crystal; space group; system; theory; remark; substitutional energy [eV]
Y6In2C; Fm-3m; N substituting for C, 1 in 4; MS1; doubtful: it includes the strain energy of another functional's geometry; -1.89
Cu2WO5; C2/m, No. 12; S_O center (4-fold site), 1 of 20 replaced; r2SCAN; doubtful; 1.60
ilmenite-type zinc metatitanate; R-3, No. 148; Rh_Ti center, 1 of 8 replaced; r2SCAN; doubtful: two programs disagree under PBEsol; 8.06
zinc-blende GaN; F-43m; Sb substituting for Ga, 1 in 16; LDA; doubtful: it includes the strain energy of another functional's geometry; 4.29